First-principles data

Crystal & Symmetry & Case & Theory & Remark & Result \\
\hline
iodine transfer from adsorbed SiI$_3$ to the Si-terminated HfSi(210) surface (b < c < a setting) to form adsorbed SiI$_2$ & - & - & rev-vdW-DF2 & not checked against measurements; an adsorbate has partly split & energy change of the surface reaction, each species adsorbed on its own -0.39 eV \\
one Sn adatom at the triangular-microfaceted B step of the Ir(111) surface & - & - & PBEsol & the same calculation in r2SCAN+rVV10 missed its lab check on metal adatoms & ΔE$_{ads}$ at the bottom of the step, from the free atom (negative for exothermic adsorption) -5.842 eV \\
BSG dielectric containing four boron atoms per 15 silicon atoms (represented by Si$_{30}$B$_8$O$_{72}$) & - & reaction B-O + HCl → B-Cl + H-O of one molecule with one B-O bond, at one 1.37 Å bond picked for a low product, with the attacked B bonded to 3 O, and the leaving O to 2 B at an angle of 130° to the bond & r2SCAN+rVV10 & this method missed its lab check on reaction energies; the glass is a bond-switching model & Gibbs free energy of reaction at 25 °C with each gas at 1 bar 0.15 eV; Gibbs free energy of reaction at 400 °C with each gas at 1 bar 0.69 eV; Gibbs free energy of reaction at 900 °C with each gas at 1 bar 1.38 eV \\
the gas-phase reaction MgCp(OtBu) → MgCp + OtBu & - & - & a collision-limit estimate on CCSD(T)//PBE0-D3(BJ) & not checked against measurements & log10 of an upper bound on the high-pressure rate constant in s⁻¹ at 200 °C -27.7; log10 of an upper bound on the high-pressure rate constant in s⁻¹ at 300 °C -19.7; log10 of an upper bound on the high-pressure rate constant in s⁻¹ at 400 °C -14.0 \\
Si at the Σ11 (332)[1-10] symmetric tilt grain boundary of fcc Cu & - & one solute atom per 1.20 nm² & PBEsol & only its sign in r2SCAN was checked against measurements & solute-induced change in the work of separation per solute atom in the Rice-Wang model, solute staying where cleavage leaves it (negative = embrittling) -0.18 eV \\
bare, unpassivated NiSi(010) (space group No. 62, Pnma setting, b shortest) & - & C atom (bonded to H and 2 C) of intact adsorbed CpH, coverage 0.89 per nm² & r2SCAN+rVV10 & the thin slab distorts; the surface is metastable, as it has a lower form & length of the C–H bond 1.08 Å; shortest C–C bond length 1.36 Å; longest C-C bond distance 1.50 Å; height above the topmost non-hydrogen atom of the adsorbate-free surface 2.1 Å \\
bare hexagonal La$_2$O$_3$(0001) surface & - & surface O atom (bonded to 2 La, and to C of the adsorbate; 0.9 Å above the adsorbate-free surface's top heavy atom) beside intact adsorbed HCOOH, coverage 0.83 per nm² & r2SCAN on r2SCAN+rVV10 geometries & at best metastable, as a reacted form is lower; a bond of the surface opens; a little less sure, as it converged slowly & Bader charge of O with the core hole (hole charge included) -0.76 e \\
gaseous Zr(OMe)4(OMe2) & - & name: (dimethyl ether)tetramethoxozirconium & ωB97M-V//ωB97X-D3(BJ) & - & cation energy change on optimisation from the neutral molecule's geometry -1.14 eV \\
wurtzite AlN with Ca on 2.08% of the cation sites and O on 2.08% of the anion sites & - & stress-free, one quasi-random Al47CaN47O cell, uniform polarization reversal through the layered hexagonal structure & r2SCAN+rVV10 & this method missed its lab check; real films switch at far lower fields & forward-switching intrinsic E$_c$, from the steepest gradient of the energy–polarization path 30.5 MV/cm; intrinsic coercive field from the maximum slope of the switching path, backward 30.5 MV/cm \\
(0001)-oriented α-Al$_2$O$_3$ with its surface hydroxylated to 15.3 bridging OH per nm² & - & surface O atom (bonded to 2 Al, and to W of the adsorbate; accepting an H bond from O; level with the adsorbate-free surface's top heavy atom) beside the adsorbed product of the step O-WCl4* + H2O → O-WCl3(OH)* + HCl (earlier: WCl5 binds at O-H and loses Cl as HCl), coverage 0.73 per nm² & r2SCAN ΔSCF on r2SCAN+rVV10 geometries & its lab check passed, but had no case like this; the product may have lower forms & binding energy E$_b$ of the oxygen 1s level with respect to the vacuum level of the surface without adsorbates (calibrated to one measured line) 534.52 eV; O 1s binding energy shift relative to the substrate peak 0.28 eV; initial-state contribution to the substrate-referenced oxygen 1s binding-energy shift 0.80 eV; O 1s core-level shift from the substrate line (final-state part only) -0.52 eV \\
clean m-ZrO$_2$(-111) & - & S atom (bonded to 2 H, and to Zr of the surface; donating an H bond to O) of intact adsorbed H2S, coverage 0.75 per nm² & r2SCAN ΔSCF on r2SCAN+rVV10 geometries & its lab check passed, but had no case like this; at best metastable, as a reacted form is lower & binding energy E$_b$ of the sulfur 2p3/2 level with respect to the vacuum level of the surface without adsorbates (calibrated to one measured line) 168.76 eV \\
Mn_Mo with adjacent adsorbed H in monolayer 2H-MoSe$_2$ without substrate & - & - & HSE06 & the same atoms are lower as another defect; such values missed their lab check & transition level ε(0/+1) measured from the VBM 0.50 eV; transition level ε(0/+1) measured down from the CBM 1.47 eV; absolute (+1/0) transition level (vacuum level = 0) -5.22 eV; transition level ε(-1/0) measured from the VBM 1.27 eV; transition level ε(-1/0) measured down from the CBM 0.70 eV; absolute (0/-1) transition level (vacuum level = 0) -4.45 eV \\
Si(110), with one H on each top Si atom, then modified (H replaced by F: 2.4 per nm²) & - & recoil ejection of SiF from the surface, kick along the outward normal to the group SiF as a whole, which has 3 Si-Si bonds to the surface and whose Si lies 1.31 Å below the highest atom, 1.25 nm² cell at 0 K, one trajectory after a recoil of 10.07 eV & r2SCAN molecular dynamics & - & local moment μ(SiF) (within atomic spheres, t = 8.34 fs) 0.00 μ_B; local moment μ(SiF) (within atomic spheres, t = 17.09 fs) 0.00 μ_B; local moment μ(SiF) (within atomic spheres, t = 27.59 fs) 0.00 μ_B; local moment μ(SiF) (within atomic spheres, t = 39.59 fs) 0.15 μ_B; local moment μ(SiF) (within atomic spheres, t = 53.09 fs) 0.08 μ_B; local moment μ(SiF) (within atomic spheres, t = 71.09 fs) 0.08 μ_B \\
amorphous gallium-zinc oxide (1:5 Ga:Zn) & - & O atom (bonded to 4 Zn at 1.92 to 2.12 Å), defect-free, quenched sample 5 & LAK on r2SCAN geometries & such values missed their lab check; a learned potential made the glass & C_Q (e²qQ/h) of ¹⁷O -1.81 MHz \\
OH* → H* + O* on tetragonal WSi$_2$(112), Si termination, O precoverage 14.5 nm⁻² & - & 1.24 nm² cell & harmonic transition-state theory on optB88-vdW//rev-vdW-DF2 & the same calculation in rev-vdW-DF2 missed its lab check on clean surfaces' barriers; the surface itself rearranges; the layer rearranges into a lower form than its reference; the layer rearranges into a higher form than its reference, and a lower one may exist; the layer has a lower arrangement that the search missed; may include a further rebuilding of the surface & log10 of the backward rate constant in site⁻¹ s⁻¹ at 300 °C and unit coverages -4.6 \\
gas-phase dissociative ionization e⁻ + Ti(OMe)4(SMe2) → Ti(OMe)3(SMe2)⁺ + OCH3 + 2 e⁻ & - & - & B2GP-PLYP-D3(BJ)//ωB97X-D3(BJ) & not checked against measurements & thermochemical threshold E$_{th}$(0 K) 8.78 eV \\
amorphous phase of In-Ga-Zn-O with 1:1:2 cation stoichiometry & - & O atom (bonded to 2 Ga and 1 Zn; 3.66 Å from the defect) at an O vacancy (charge 0; the missing O was bonded to 2 Ga and 1 Zn; nearest metals Zn at 1.5 Å, Ga at 1.8 Å, Ga at 2.1 Å, Zn at 3.1 Å and Zn at 3.3 Å) & HSE06 on r2SCAN geometries & such values missed their lab check; a learned potential made the glass; includes a lasting rearrangement of the glass & C_Q (e²qQ/h) of ¹⁷O 5.27 MHz \\
amorphous InGaZnO4 with 6.9 OH per nm² & - & Hf atom (in C6H17HfN2O; bonded to O and 2 N, and to 3 O of the surface) of the adsorbed product of the step O-Hf(NEtMe)3* + H2O → O-Hf(NEtMe)2(OH)* + HNEtMe (earlier: Hf(NEtMe)4 binds at O-H and loses NEtMe as HNEtMe), coverage 0.86 per nm² & r2SCAN ΔSCF on r2SCAN+rVV10 geometries & its lab check passed, but had no case like this; one small patch, and a learned potential made the glass; the surface is metastable, as it has a lower form; its calibration, in a metal, may not carry over; the product may have lower forms; less sure for a transition metal in a compound & binding energy E$_b$ of the hafnium 4f7/2 level with respect to the vacuum level of the surface without adsorbates (calibrated to one measured line) 20.42 eV \\
wurtzite gallium nitride & P6$_3$mc & magnesium substituting for gallium paired with the fluorine interstitial (Mg$_{\mathrm{Ga}}$–F$_{\mathrm{i}}$), charge -1, spin 1/2, about Cs symmetry, nucleus: Mg with 1 F at 1.85 Å and 3 N at 2.00 to 2.04 Å, part of the defect, 2.88 Å from the atom with the most spin & PBEsol on HSE06 geometries & - & C$_Q$(²⁵Mg) 21.9 MHz; local spin population from Voronoi analysis 0.003 electrons \\
H interstitial near the Ge(110) interface with GeO$_2$ & - & 1.3 Å into the amorphous GeO2 from interface 2, bonded to 1 O at charge +1, bonded to 1 O at charge -1 & TASK & one site in one model; its rebonding leaves an atom further out short of a bond; the H stays a proton, with its electrons on the stack's own atoms; its depth differs with its charge; the same calculation in HSE06 missed its lab check & effective U for charge state 0 0.24 eV \\
interstitial hydrogen in amorphous indium gallium magnesium oxide (In:Ga:Mg = 1:1:1) & - & mean over sites & DD-PBE0 & a learned potential made the glass; not checked against measurements; in r2SCAN it would probably ionise first at some sites & lowest single-jump barrier, M–H → M′–H, charge -1 0.89 eV \\
gaseous CBr2 & - & name: dibromomethylene & binary-encounter-Bethe (BEB) theory on G0W0 levels//ωB97X-D3(BJ) & not checked against measurements & energy of the electron-impact ionisation cross-section maximum 64 eV \\
pristine Ru(0001) & - & band of the bend of CH bonded to two C and Ru (the 5th highest in wavenumber of 7 such; one mode per cell) at the reacting site after the step C5H5* → C5H4* + H* (earlier: Cp is adsorbed alone), 1.0 nm² cell & rev-vdW-DF2 & such values missed their lab check in r2SCAN+rVV10; the product may have lower forms & harmonic vibrational wavenumber ν̃ 847 cm^-1 \\
amorphous phase of In-Ga-Zn-O with 1:3:6 cation stoichiometry & - & O atom (bonded to 1 In, 1 Ga and 1 Zn at 1.82 to 2.08 Å), defect-free, quenched sample 7 & LAK on r2SCAN geometries & such values missed their lab check; a learned potential made the glass & C_Q (e²qQ/h) of ¹⁷O 4.60 MHz \\
cubic scandia & Ia-3 & fluorine substituting for oxygen paired with the hydrogen interstitial (F$_{\mathrm{O}}$–H$_{\mathrm{i}}$), charge 0, C1 symmetry, local vibrational mode: the 2nd highest of 3 & r²SCAN & - & ω$_{harm}$ 1248 cm^-1; harmonic mode frequency ω (80-site supercell, Brillouin zone sampled at one point) 1284 cm^-1; ω$_{harm}$ (defect H → D) 899 cm^-1 \\
isolated slab of 6 cation layers cleaved from bulk rutile TiO$_2$ (P42/mnm) along the (110) plane & - & 2×1 cell, bare, doped with 1 Ge for Ti per 38 Å² cell, dopants in the outermost cation layer & LDA on r2SCAN+rVV10 geometries & the same calculation in r2SCAN+rVV10 missed its lab check & E$_{seg}$(Ge) vs. slab center, negative means segregation is favored -0.071 eV per Ge \\
CoSi2 & Fm-3m & V on Si's site, rich limits set by the pure elements or spontaneous vacancies, ignoring other compounds & r²SCAN & not checked against measurements & defect formation energy of dissolved V, Co-rich chemical potentials, bulk V reference -0.55 eV; defect formation energy of dissolved V, Si-rich chemical potentials, bulk V reference 0.07 eV \\
amorphous In-Ga-Zn oxide (In:Ga:Zn = 1:1:4) & - & In atom (neighbours O at 2.02, 2.05, 2.09 and 2.12 Å; nearest metal Zn at 3.06 Å; 2.63 Å from the defect) at an O vacancy (charge +2; the missing O was bonded to 1 In, 1 Ga and 2 Zn; nearest metals Zn at 2.6 Å, In at 2.6 Å, Ga at 2.7 Å, Zn at 2.8 Å and Ga at 3.2 Å) & r²SCAN & such values missed their lab check, which had only other elements; a learned potential made the glass & ¹¹⁵In NQCC (C_Q) 274 MHz; EFG tensor asymmetry 0.37 \\
amorphous indium-zinc oxide (1:2 In:Zn) & - & Zn atom (bonded to 4 O; 3.87 Å from the defect) at an O vacancy with two H 4.3 Å away (charge 0; as two H on metals; the missing O was bonded to 4 In; the metals nearest to the vacant site are In at 2.2 Å, In at 2.7 Å, In at 2.7 Å, In at 2.9 Å and Zn at 3.0 Å) & r²SCAN & such values missed their lab check; a learned potential made the glass; includes a lasting rearrangement of the glass & zinc-67 quadrupolar coupling C_Q 21.9 MHz; EFG tensor asymmetry 0.83 \\
α-cristobalite SiO2(101) with 4.9 single silanols per nm² & - & band of the O-H stretch of hydrogen-bonded OH bonded to Si (mixed with the O-H stretch of weakly hydrogen-bonded OH bonded to Hf and Si; one mode per cell) at the reacting site after the step O-HfCl3* + Me2NNH2 → O-HfCl2(NHNMe2)* + HCl (earlier: HfCl4 binds at O-H and loses Cl as HCl), 1.6 nm² cell & r2SCAN+rVV10 & such values missed their lab check in r2SCAN+rVV10; the product may have lower forms; rough for a hydrogen-bonded group & band position with Morse anharmonic correction 3450 cm^-1 \\
cubic zinc telluride & - & germanium substituting for zinc (Ge$_{\mathrm{Zn}}$), neutral, 1e20 defects/cm³ & HSE06 (partly with r2SCAN force constants) + T-matrix and Boltzmann transport & the same calculation in r2SCAN missed its lab check; from a small supercell, whose images affect the defect strongly & average inverse relaxation time for phonon-defect scattering at 0.5 THz (mass term only) 0.00032 ns⁻¹; average inverse relaxation time for phonon-defect scattering at 1 THz (mass term only) 0.0095 ns⁻¹; average inverse relaxation time for phonon-defect scattering at 1.5 THz (mass term only) 0.17 ns⁻¹; average inverse relaxation time for phonon-defect scattering at 2 THz (mass term only) 0.28 ns⁻¹ \\
AlEt3 adsorbed on fluorinated β-Ga2O3(010), with 2.9 terminal F and 8.7 bridging F per nm² & - & coverage 0.73 per nm², intact & r2SCAN+rVV10 & partly dissociated, with a bond stretched by over 18%; the surface is metastable, as it has a lower form; at best metastable, as a reacted form is lower in r2SCAN+rVV10; a bond of the surface opens & slab deformation energy 2.26 eV; deformation energy of the adsorbate 3.47 eV; adsorbate-slab interaction energy, excluding deformation energies -8.73 eV; nonlocal dispersion contribution to the adsorption energy -0.49 eV \\